DFT results

Crystal; Space group; Functional; Film k at 193 nm; n (film, λ = 193 nm); Layer thickness d (OD = 3, λ = 193 nm) [nm]
Ni2Bi3; R-3c; r²SCAN, with independent particles; 1.90; 0.95; 60
GeIrO4; Cmmm; r²SCAN, with independent particles; 1.18; 2.53; 88